r²SCAN+D3(BJ)-ATM predicts that Sr₃VAsO₈ (#160) has a ΔEf of -2.86 eV/atom.

PBEsol predicts that AuIn₂AsTe₂ (#119) has a ΔEf of -0.18 eV/atom.

r²SCAN+D3(BJ)-ATM predicts that Ga₂SeTe₂ (#9) (remark: doubtful: it includes the strain energy of another functional's geometry) has a ΔEf of -0.48 eV/atom.

HSE06 gives Sb₄AlP₄As (#119) a ΔEf of 0.25 eV/atom.